At the HSE06 on r²SCAN geometries level, an O atom (neighbours Ga at 1.78 Å (which has 4 O), Zn at 1.98 Å (4 O), In at 2.08 Å (6 O); 3.25 Å from the defect) at an O vacancy holding one H (charge -1; as H on metal; the missing O was bonded to 2 Ga and 2 Zn; nearest metals Zn at 1.3 Å, Zn at 1.6 Å, Ga at 2.3 Å, In at 2.8 Å and Ga at 3.2 Å) in a-InGaZnO$_4$ model prepared by cooling at 3 K/ps (remark: such values missed their lab check; a learned potential made the glass; it may ionize in a larger cell; metals trap two of the electrons, and in HSE06 such forms are almost never as stable as charge +1) shows a ¹⁷O C_Q of 5.01 MHz and an asymmetry parameter of the nuclear quadrupole interaction of 0.49.